Task: estimate the PBE result for Li7NbO6 in R3.
Answer: volume 9 Å^3/atom